Computed values

Compound & Space group & Case & Method & Remark & Result \\
\hline
chalcopyrite CuGaTe2 & I-42d & Al substituting for Cu, 1 in 8 & r2SCAN+SOC & doubtful: it includes the strain energy of another functional's geometry & energy of substitution 1.51 eV \\
La2NiAu3Ge4 & P-4m2 & neutral Ge vacancy (site 2 of 3), 30-atom cell, from the pure elements & r2SCAN+SOC & doubtful: it includes the strain energy of another functional's geometry & formation enthalpy 0.32 eV \\
Mg2ZrTiO6 & P4mm & In substituting for Ti, 1 in 4 & r²SCAN & - & a-axis length 3.837 angstrom; c 10.51 angstrom; mean nearest-neighbor distance d$_{NN}$ of the dopant site 1.999 angstrom; change in cell volume per atom 2.245 % \\
rhombohedral Ag6 Cu1 & #148 & - & PET-OMAD-S (machine-learned potential) & - & lowest zone-centre optic mode frequency (negative when imaginary) 94.04 cm^-1 \\
trigonal Pb2 S2 Sn1 Te1 & #164 & - & PET-OMat-S (machine-learned potential) & - & formation energy per atom -0.44 eV per atom \\
Al3PAs2 & Pm & - & r²SCAN & - & a-axis length 6.870 angstrom; cell length b 3.967 angstrom; c 9.717 angstrom \\
RuSn & Pm-3m & neutral H interstitial, 32-atom cell & MS-PBEl & doubtful: the moment doesn't fit the electron count, so bands are partly filled on this k-mesh & net spin magnetisation per cell 1.466 Bohr magnetons; maximum atom-resolved spin moment 0.233 Bohr magnetons \\
CaTiF6 & Fm-3m & (110) surface, 11.6 Å film & SCAN & - & valence band maximum below the vacuum level 9.19 eV \\
trigonal Nb1 Si2 & #151 & $\mathrm{Zr_{Nb}}$, sublattice concentration 1/9 & r2SCAN+SOC & doubtful: it includes the strain energy of another functional's geometry & energy of substitution 0.13 eV \\
orthorhombic Au1 Ga1 Ni2 & #51 & - & MACE-MPA-0 (machine-learned potential) & - & lowest zone-centre optic mode frequency (negative when imaginary) 60.30 cm^-1 \\
triclinic K2 Se3 Sn1 & #2 & neutral $\mathrm{Se_{i}}$, 36-atom supercell, elemental reference states & MS-B86bl & doubtful: it includes the strain energy of another functional's geometry & formation enthalpy 0.80 eV \\
tetragonal B1 W2 & #140 & $\mathrm{Y_{W}}$, sublattice concentration 1/16 & HISS & - & density of states within about 0.4 eV of the Fermi energy 0.354 states/eV per atom \\